First-principles data

When the reaction WOF* → WF* + O* on Si-terminated tetragonal WSi2(112) precovered with 9.6 O per nm² (1.24 nm² cell) is calculated with optB88-vdW//rev-vdW-DF2 (remark: the same calculation in rev-vdW-DF2 missed its lab check on clean surfaces' barriers; the surface itself rearranges; the layer rearranges into a lower form than its reference; an adsorbed state may be short-lived; the layer has a lower arrangement that the search missed; the barrier may be too high, as the path starts above the reactants' lowest state; the saddle has no imaginary mode on a rigid slab; the layer rearranges into a higher form than its reference, and a lower one may exist; the search may have missed a lower arrangement of the layer; may include a further rebuilding of the surface; the barrier may be too low, as DFT didn't follow the whole path), the activation barrier for the back reaction starting from separately adsorbed products is 2.19 eV.

We ran RPBE//rev-vdW-DF2 on the dissociation of adsorbed MoF6 into adsorbed MoF5 and F on F-precovered Mo(110) (10.7 F atoms per nm²) (A = 1.12 nm²) (remark: the layer rearranges into a higher form than its reference, and a lower one may exist; an adsorbed state may be short-lived; it may split as it lands; the layer has a lower arrangement that the search missed; DFT didn't follow the whole path) and found that its activation barrier for the back reaction starting from separately adsorbed products is 0.93 eV.

When SiH3Cl(ad) → SiH2Cl(ad) + H(ad) on Co/Si-terminated CoSi(100) precovered with CO at 3.4 × 10¹⁴ cm⁻² (A = 1.17 nm²) is calculated with rev-vdW-DF2 (remark: this method missed its lab check on clean surfaces' barriers), the activation barrier for the back reaction starting from separately adsorbed products is 0.45 eV and the apparent activation barrier, referenced to the gas-phase reactant is -1.35 eV.

We ran rev-vdW-DF2 on the elementary step CH3CH2I* → C2H5* + I* on F-covered Ru(0001) with 11.8 preadsorbed F atoms per nm² (A = 1.02 nm²) (remark: this method missed its lab check on clean surfaces' barriers; the layer rearranges into a higher form than its reference, and a lower one may exist; the barrier may be far too high, as the path may not begin at the reactant's lowest pose; only an estimate, as no saddle converged) and found that its activation barrier for the back reaction starting from separately adsorbed products is 1.66 eV.

When the reaction Al(hfac)* → Al* + hfac* on Al-terminated θ-CuAl2(001) precovered with 8.2 F per nm² (1.83 nm² cell, hfac: hexafluoroacetylacetonate) is calculated with r2SCAN+rVV10//rev-vdW-DF2 (remark: the same calculation in rev-vdW-DF2 missed its lab check on clean surfaces' barriers; the surface itself rearranges; the layer rearranges into a lower form than its reference; an adsorbed state may be short-lived; the barrier may be too high, as the path starts above the reactants' lowest state; the layer rearranges into a higher form than its reference, and a lower one may exist; may include a further rebuilding of the surface), the activation barrier for the back reaction starting from separately adsorbed products is 1.63 eV.

We ran rev-vdW-DF2 on the reaction Si3H8* → SiH3SiH2SiH2* + H* on Si-terminated Mo3Si(110) precovered with 8.9 Cl per nm² (1.35 nm² cell) (remark: this method missed its lab check on clean surfaces' barriers; the surface itself rearranges; the layer rearranges into a higher form than its reference, and a lower one may exist; an adsorbed state may be short-lived; the barrier may be too high, as the path starts above the reactants' lowest state; the saddle has no imaginary mode on a rigid slab; the barrier may be too low, as DFT didn't follow the whole path) and found that its activation barrier for the back reaction starting from separately adsorbed products is 1.31 eV.

When the surface reaction HCOOH(ads) → HCOO(ads) + H(ads) on Rh(111) precovered with 1.9 ethylcyclopentadienyl groups per nm² (A = 1.57 nm²) is calculated with RPBE//rev-vdW-DF2, the activation barrier for the back reaction starting from separately adsorbed products is 0.96 eV.

When CH3CHCH2(ad) → CH2CHCH2(ad) + H(ad) on Al/Rh-terminated RhAl(110) precovered with Al(CH3) at 5.9 × 10¹⁴ cm⁻² (A = 1.01 nm²) is calculated with optB88-vdW//rev-vdW-DF2 (remark: the same calculation in rev-vdW-DF2 missed its lab check on clean surfaces' barriers; the surface itself rearranges; an adsorbed state may be short-lived; the layer rearranges into a higher form than its reference, and a lower one may exist), the activation barrier for the back reaction starting from separately adsorbed products is 1.46 eV.